| compound | symmetry | system | functional | remark | A_iso(¹¹⁵In) [MHz] | b(¹¹⁵In) (A∥ = a + 2b) [MHz] |
|---|---|---|---|---|---|---|
| bixbyite In2O3 | Ia-3, No. 206 | zinc–silicon defect pair (ZnIn–SiIn), charge +1, spin 1/2, on the In site with 6 O at a mean 2.19 Å and the In site with 6 O at a mean 2.19 Å, about C1 symmetry, nucleus: In with 6 O at 2.10 to 2.29 Å, 2.2 Å from the atom with the most spin | DD-PBE0 on HSE06 geometries | a lower, rearranged state exists; the isotropic part lacks core polarization | -75.9 | 0.83 |